| Formula | System | Method | Remark | Result |
|---|---|---|---|---|
| amorphous Ga2O3 | one Ar atom | r2SCAN+rVV10 | not checked against measurements; a learned potential made the glass | solution energy at the lowest site (from the free gas, negative if bound, median over 5 cells) 0.77 eV; solution energy at the lowest site with zero-point energy (from the free gas, negative if bound, median over 5 cells) 0.79 eV |
| amorphous LaAlO3 | one He atom | rev-vdW-DF2 on r2SCAN+rVV10 geometries | not checked against measurements; a learned potential made the glass; in some cells a lower site may be missing | solution energy at the lowest site (from the free gas, negative if bound, median over 5 cells) 0.22 eV |
| borosilicate glass with four B to 15 Si (modelled as Si30B8O72) | one triplet O2 molecule | r2SCAN on r2SCAN+rVV10 geometries | not checked against measurements; the glass is a bond-switching model; the search can miss sites where the gas takes an electron or reacts | solution energy at the lowest site (from the free gas, negative if bound, median over 5 cells) -0.11 eV |
| GeSe2 in non-crystalline form | one He atom | r2SCAN+rVV10 | not checked against measurements; a learned potential made the glass | solution energy at the lowest site (from the free gas, negative if bound, median over 5 cells) -0.02 eV; solution energy at the lowest site with zero-point energy (from the free gas, negative if bound, median over 5 cells) 0.00 eV |
| HfAl2O5 in non-crystalline form | one N2 molecule | rev-vdW-DF2 on r2SCAN+rVV10 geometries | not checked against measurements; a learned potential made the glass; for the intact gas, which may also react with the glass; in some cells counted from a lower form of the glass | solution energy at the lowest site (from the free gas, negative if bound, median over 5 cells) 0.93 eV |
| amorphous Hf2Si2O5N2 | one N2 molecule | rev-vdW-DF2 on r2SCAN+rVV10 geometries | not checked against measurements; a learned potential made the glass | solution energy at the lowest site (from the free gas, negative if bound, median over 5 cells) 0.18 eV |